Calculated properties

Compound, Symmetry, System, Functional, Result
K3Na3PbCl8, "R-3m, #166", -, r2SCAN+rVV10, energy separation ΔE to the next valence band 1.09 eV
HgB2F6, "C2/c, #15", -, r2SCAN+rVV10, minimum B–F interatomic distance 1.31 angstrom; Hg–Hg nearest-neighbor distance 3.24 angstrom
ScHf2Zr3, "P-62m, #189", -, r²SCAN, "ωp 3.14 eV; vF,rms 3.53 ×10⁵ m/s; bulk resistivity × electron mean free path 20.7 ×10⁻¹⁶ Ω m²; lowest free-carrier plasma energy 2.55 eV; maximum plasma energy ħω_p 3.39 eV; ρλ along the most favorable axis 18.8 ×10⁻¹⁶ Ω m²"
CsLiSrBr4, P21/m, -, r2SCAN+rVV10 shifted to the HSE06 gap, refractive index extrapolated to infinite wavelength 1.74; ε∞ 3.01; index of refraction n for 589 nm light 1.76; Δn (long-wavelength limit) 0.022; birefringence Δn at 589 nm 0.022; Abbe number 37
Ag3SeF8, "C222, #21", -, r²SCAN, orbital-resolved DOS at EF for Ag 4d (eV⁻¹ per Ag atom) 1.30; orbital-resolved DOS at EF for Se 4p (eV⁻¹ per Se atom) 0.006; orbital-resolved DOS at EF for F 2p (eV⁻¹ per F atom) 0.23
BaReH9, Cmcm, -, r2SCAN shifted to the HSE06 gap, "direct absorption onset at α = 1 μm⁻¹ 5.28 eV; calculated absorption onset relative to the band gap 0.18 eV; direct absorption onset at α = 10 μm⁻¹ 5.86 eV; 589 nm absorption coefficient due to k-conserving transitions 0.00 per μm; ideal solar cell efficiency η (thickness L = 0.5 μm, direct absorption) 0.0 %"
ScCo2B4, "Immm, #71", -, r²SCAN, Vzz at the Sc nucleus 0.54 ×10²¹ V/m²; η of the EFG at Sc 0.43; Sc quadrupolar coupling magnitude 2.88 MHz; highest ν_NQR(Sc) 0.606 MHz; Vzz at the Co nucleus -4.77 ×10²¹ V/m²; η of the EFG at Co 0.06
Hf2ReRh, "Fm-3m, #225", -, r²SCAN, minimum Hf–Re interatomic distance 2.82 angstrom; minimum Hf–Rh interatomic distance 2.82 angstrom
K2Hg2Te2Se, C2/m, -, r2SCAN+rVV10 shifted to the HSE06 gap, refractive index extrapolated to infinite wavelength 2.80; ε∞ 7.82; index of refraction n for 589 nm light 3.21; Δn (long-wavelength limit) 0.529; birefringence Δn at 589 nm 0.928; direct absorption onset at α = 1 μm⁻¹ 1.40 eV
AgInGeO4, "I-4, #82", -, r²SCAN, O quadrupolar coupling magnitude 5.13 MHz; highest ν_NQR(O) 1.36 MHz
Tl3CoCl5, "I4/mcm, #140", -, r2SCAN+U+rVV10, in-plane electron effective mass m*ab 4.6 mₑ; conduction-band effective mass along c 5.9 mₑ
BaMg2CrN4, Pmn21, -, r²SCAN, per-atom electron population of the occupied Ba(5p) states 5.9; occupied Ba 5p band centre relative to the VBM -11.55 eV; per-atom electron population of the occupied Cr(3d) states 4.3; occupied Cr 3d band centre relative to the VBM -3.49 eV; per-atom electron population of the occupied N(2p) states 4.5; occupied N 2p band centre relative to the VBM -2.28 eV
Pr4CuBr5, "C2/m, #12", -, r2SCAN+rVV10, ΔHf -1.52 eV atom⁻¹
Cs2NbBr5Cl, I4mm, -, r2SCAN+rVV10, distance to the convex hull 0.0 meV/atom; E_coh 3.56 eV atom⁻¹; density ρ 4.37 g/cm3
NiPtO3, "R-3, #148", -, r2SCAN+U, "valence-band hole effective mass within the ab plane 8.7 mₑ; c-axis hole mass mh,c 13 mₑ"
MgRuSn2, "Cmcm, #63", Ru-99 Mossbauer data, r²SCAN, ruthenium isomer shift referenced to metallic ruthenium -0.60 mm/s; Ru quadrupole interaction eQV_zz 0.60 mm/s; Vzz at the Ru nucleus 7.77 ×10²¹ V/m²; η of the EFG at Ru 0.11
Cu3Sn, "P63/mmc, #194", -, r²SCAN, Cu–Cu nearest-neighbor distance 2.57 angstrom; minimum Cu–Sn interatomic distance 2.73 angstrom
CrNi14Ir, "Amm2, #38", Ir-193 Mossbauer data, r²SCAN, iridium isomer shift referenced to metallic iridium 1.50 mm/s
CoZnSb6, "C2/m, #12", -, r2SCAN+rVV10, avg. Bader vol. (Co) 13.8 Å3; avg. Bader vol. (Zn) 15.5 Å3; avg. Bader vol. (Sb) 28.7 Å3
Ca2Ag2USe6, "C2/m, #12", -, r2SCAN+rVV10, minimum Ag–Se interatomic distance 2.59 angstrom; minimum U–Se interatomic distance 2.71 angstrom; minimum Ca–Se interatomic distance 2.91 angstrom
Cu8Sn, "I4/mmm, #139", -, r²SCAN, N(EF) 0.29 per eV per atom
LaNi2Cu, "R-3m, #166", -, r²SCAN, N(EF) 0.63 per eV per atom
Cs2KGaP2, Ibam, -, r2SCAN+rVV10, "c-axis hole mass mh,c 0.88 mₑ; hole eff. mass (a direction) 1.2 mₑ; hole eff. mass (b direction) 2.7 mₑ"
Na2RhO2F, "P-3m1, #164", -, r²SCAN, minimum Rh–O interatomic distance 2.08 angstrom; minimum Na–F interatomic distance 2.27 angstrom; minimum Na–O interatomic distance 2.37 angstrom